We ran r2SCAN+rVV10 on CH$_2$F$_2$ on Ru(0001) bearing a (2×2) quarter layer of O at hcp sites (coverage 0.99 per nm², intact) and found that its shortest F(adsorbate)-Ru(surface) bond length is 2.38 Å, its largest adsorption-induced change in C-F bond length is 0.046 Å and its largest adsorption-induced change in C-H bond length is -0.001 Å.